Computed values

| Compound | Space group | Method | Remark | Magnetization M [μ_B/atom] |
|---|---|---|---|---|
| Co3 Fe1 Ni3 | P6₃/m, hexagonal | r2SCAN | - | 1.4 |
| Cu4 Na1 Sb2 | R3̄m, rhombohedral | r2SCAN+rVV10 | - | 0.0 |
| Cu3 Li2 | P1̄, triclinic | r2SCAN | - | 0.0 |
| SmAlO3 | Pnma | HSE06 | 4f moments left out | 0.0 |
| Co7 Fe9 | Pm3̄m, cubic | r2SCAN | - | 2.4 |
| Li3 N4 Ni4 Sr3 | Immm, orthorhombic | LDA | - | 0.0 |
| Ca2 N4 Pb1 Si1 | I4̄2m, tetragonal | r2SCAN | - | 0.0 |
| O4 Pb1 Zn2 | Imma, orthorhombic | HSE06 | - | 0.0 |